Computed values

Calculations on lattice diffusion of Ga in fcc Ir with r²SCAN (remark: this method missed its lab check) yield an Em(Ga_Ir–V_Ir) of 2.41 eV.